{"formula": "RbKCa2As2", "sg": "P4mm", "xc": "WC", "hole mass (harmonic mean over directions) [m_e]": 0.969}
{"formula": "Ga₄SiGeSe₂", "sg": "I4̄, #82", "xc": "GAM", "hole mass (harmonic mean over directions) [m_e]": 0.158}
{"formula": "BaAu₂SiSe₄", "sg": "I222, #23", "xc": "PBEsol", "hole mass (harmonic mean over directions) [m_e]": 0.321, "shear modulus (Hill average) [GPa]": 9.65, "Young's modulus (Hill average) [GPa]": 26.39, "Poisson's ratio (Hill average)": 0.368, "longitudinal speed of sound in a polycrystal [km/s]": 2.587}
{"formula": "AlB₄N₅", "sg": "R3m, #160", "xc": "GFN1-xTB (tight binding)", "hole mass (harmonic mean over directions) [m_e]": 2.795}
{"formula": "SrGe2Te3", "sg": "P-3m1", "xc": "r2SCAN", "hole mass (harmonic mean over directions) [m_e]": 0.389}
{"formula": "SiSe₂", "sg": "I4̄2d, #122", "xc": "WC", "remark": "doubtful", "hole mass (harmonic mean over directions) [m_e]": 0.473}
{"formula": "RbKZn2F6", "sg": "Fm-3m", "xc": "r2SCAN", "remark": "doubtful", "hole mass (harmonic mean over directions) [m_e]": 1.135}
{"formula": "Cs₂SnTeO₆", "sg": "R3, #146", "xc": "r2SCAN+D3(BJ)", "remark": "doubtful", "hole mass (harmonic mean over directions) [m_e]": 6.844}
{"formula": "B₂SiGe₃P₂", "sg": "C2, #5", "xc": "r2SCAN", "hole mass (harmonic mean over directions) [m_e]": 0.232, "highest zone-centre vibration of the computed cell [cm⁻¹]": 729.8, "energy of mixing from BSi2P and BGe2P in the I-42d structure [meV/atom]": 1.237}
{"formula": "Ag₂Hf₂NbPO₁₀", "sg": "C2, #5", "xc": "PBEsol", "remark": "doubtful", "hole mass (harmonic mean over directions) [m_e]": 4.359}
{"formula": "LuScV₂O₈", "sg": "I4̄m2, #119", "xc": "WC", "hole mass (harmonic mean over directions) [m_e]": 5.001, "highest zone-centre vibration of the computed cell [cm⁻¹]": 929.2}
{"formula": "Si₂Sb₂Te₃Se₃", "sg": "P1, #1", "xc": "r2SCAN+D3(BJ)", "hole mass (harmonic mean over directions) [m_e]": 0.720, "highest zone-centre vibration of the computed cell [cm⁻¹]": 520.8, "energy of mixing from SiSbTe3 and SiSbSe3 in the R-3 structure [meV/atom]": 4.756}
{"formula": "B₂NP", "sg": "P4̄m2, #115", "xc": "LDA", "hole mass (harmonic mean over directions) [m_e]": 0.279}
{"formula": "Zn₇Se₂S₄Te", "sg": "Cm, #8", "xc": "PBEsol+D3(BJ)", "hole mass (harmonic mean over directions) [m_e]": 0.359}
{"formula": "Ba₂CdO₃", "sg": "Immm, #71", "xc": "PBEsol", "remark": "doubtful", "hole mass (harmonic mean over directions) [m_e]": 0.952}
{"formula": "Sr₄OSe₃", "sg": "R3̄m, #166", "xc": "r2SCAN+D3(BJ)", "hole mass (harmonic mean over directions) [m_e]": 0.520}